When Cu₂SnSeS₂ in #9 is calculated with GGA-PBEsol, the GH is 26.46 GPa, the modulus of elasticity (Hill average) is 70.89 GPa, the Poisson's ratio (Hill) is 0.339, the vL (polycrystal) is 4.561 km/s, the transverse elastic wave velocity in the polycrystal is 2.249 km/s and the θD from elastic constants is 274.4 K. When Al2NP in Pmn21 is calculated with SOGGA11, the GH is 45.58 GPa, the modulus of elasticity (Hill average) is 121.7 GPa, the Poisson's ratio (Hill) is 0.335, the HV (empirical estimate) is 6.882 GPa, the vL (polycrystal) is 8.051 km/s and the transverse elastic wave velocity in the polycrystal is 4.011 km/s. When BaCaZnBi₂ in #36 is calculated with MACE-MPA-0 (machine-learned potential), the GH is 17.09 GPa, the modulus of elasticity (Hill average) is 43.00 GPa, the Poisson's ratio (Hill) is 0.258, the vL (polycrystal) is 2.843 km/s, the transverse elastic wave velocity in the polycrystal is 1.623 km/s and the θD from elastic constants is 166.0 K. When Y₄AlS₃ in #139 is calculated with PET-OMat-S (machine-learned potential), the GH is 43.47 GPa, the modulus of elasticity (Hill average) is 109.3 GPa, the single-crystal elastic constant C11 is 174.6 GPa, the single-crystal elastic constant C12 is 24.42 GPa, the single-crystal elastic constant C13 is 24.08 GPa and the single-crystal elastic constant C33 is 181.1 GPa. When Ti₃Co₃IrAl in #20 is calculated with PET-OMat-S (machine-learned potential), the GH is 86.57 GPa, the modulus of elasticity (Hill average) is 220.8 GPa, the Poisson's ratio (Hill) is 0.275, the vL (polycrystal) is 5.809 km/s, the transverse elastic wave velocity in the polycrystal is 3.236 km/s and the θD from elastic constants is 450.0 K. When Zr₂Co₃NiSi₄ in #21 is calculated with PET-OMat-S (machine-learned potential), the GH is 85.86 GPa, the modulus of elasticity (Hill average) is 220.3 GPa, the Poisson's ratio (Hill) is 0.283, the vL (polycrystal) is 6.616 km/s, the transverse elastic wave velocity in the polycrystal is 3.642 km/s and the θD from elastic constants is 506.2 K. We ran SG4 on MgGeO₃ in #62 (at the lattice parameters of MgSiO₃) and found that its GH is 157.0 GPa, its modulus of elasticity (Hill average) is 406.6 GPa, its Poisson's ratio (Hill) is 0.295, its vL (polycrystal) is 9.567 km/s and its transverse elastic wave velocity in the polycrystal is 5.157 km/s. In experiments on unstrained MgGeO3 (ilmenite structure, R-3), the longitudinal speed of sound is 7.97 km/s (polycrystal) and the transverse speed of sound is 4.21 km/s (polycrystal). When Ga₂Zr₆SO in #225 is calculated with SevenNet-0 (machine-learned potential), the GH is 45.39 GPa, the modulus of elasticity (Hill average) is 123.3 GPa, the single-crystal elastic constant C11 is 324.5 GPa, the single-crystal elastic constant C12 is 55.09 GPa, the single-crystal elastic constant C44 is 17.28 GPa and the Poisson's ratio (Hill) is 0.358. When Cd₃HgS₂Se₂ in #160 is calculated with GGA-PBEsol, the GH is 15.95 GPa, the modulus of elasticity (Hill average) is 43.73 GPa, the single-crystal elastic constant C11 is 83.11 GPa, the single-crystal elastic constant C12 is 45.28 GPa and the single-crystal elastic constant C13 is 40.29 GPa. When Hf₃S₅Te in #157 is calculated with PET-MAD-S 1.6+D3(BJ) (machine-learned potential), the GH is 22.31 GPa, the modulus of elasticity (Hill average) is 54.35 GPa, the single-crystal elastic constant C11 is 124.9 GPa, the single-crystal elastic constant C12 is 24.88 GPa, the single-crystal elastic constant C13 is 7.86 GPa and the single-crystal elastic constant C33 is 29.55 GPa. We ran SevenNet-0 (machine-learned potential) on Zr₂RuNiBi₂ in #122 and found that its GH is 20.38 GPa, its modulus of elasticity (Hill average) is 57.70 GPa, its single-crystal elastic constant C11 is 159.4 GPa, its single-crystal elastic constant C12 is 92.15 GPa, its single-crystal elastic constant C13 is 90.78 GPa and its single-crystal elastic constant C33 is 157.9 GPa. We ran PET-MAD-S 1.6 (machine-learned potential) on Pd4Au5 in C2/m and found that its GH is 35.03 GPa, its modulus of elasticity (Hill average) is 96.70 GPa, its Poisson's ratio (Hill) is 0.380, its vL (polycrystal) is 3.385 km/s, its transverse elastic wave velocity in the polycrystal is 1.489 km/s and its θD from elastic constants is 196.7 K.